DFT results

a-SiO2/a-HfO2 (oxide layer: 75% Po + 25% Ra) by DFT (r2SCAN) (remark: a learned potential made the glass) -> thickness added by the inserted layer 3.34 Å
a-SiO2/a-HfO2 (oxide layer: 75% La + 25% Ce) by DFT (r2SCAN) (remark: a learned potential made the glass) -> thickness added by the inserted layer 2.96 Å, E_form per cation w.r.t. crystalline oxide -0.320 eV
a-SiO2/a-HfO2 (oxide layer: 75% P + 25% Ge) by DFT (r2SCAN) (remark: a learned potential made the glass) -> thickness added by the inserted layer 3.63 Å, E_form per cation w.r.t. crystalline oxide -0.499 eV
a-SiO2/a-HfO2 (oxide layer: 50% Ba + 50% Zr) by DFT (r2SCAN) (remark: a learned potential made the glass) -> thickness added by the inserted layer 2.87 Å, E_form per cation w.r.t. crystalline oxide -0.715 eV
a-SiO2/a-HfO2 (oxide layer: 75% Ho + 25% Mo) by DFT (r2SCAN) (remark: a learned potential made the glass) -> thickness added by the inserted layer 2.94 Å, E_form per cation w.r.t. crystalline oxide -0.076 eV
a-SiO2/a-HfO2 interface with BeO_x interlayer by DFT (r2SCAN) (remark: a learned potential made the glass) -> thickness added by the inserted layer 1.14 Å, E_form per cation w.r.t. crystalline oxide 0.498 eV
a-SiO2/a-HfO2 (oxide layer: 75% Ho + 25% B) by DFT (r2SCAN) (remark: a learned potential made the glass) -> thickness added by the inserted layer 2.37 Å, E_form per cation w.r.t. crystalline oxide -0.053 eV
a-SiO2/a-HfO2 interface with GaO_x interlayer by DFT (r2SCAN) (remark: a learned potential made the glass) -> thickness added by the inserted layer 2.05 Å, E_form per cation w.r.t. crystalline oxide 0.316 eV
amorphous SiO2/HfO2 with an oxide layer of 75% In and 25% Nb by DFT (r2SCAN) (remark: a learned potential made the glass) -> thickness added by the inserted layer 2.61 Å, E_form per cation w.r.t. crystalline oxide 0.236 eV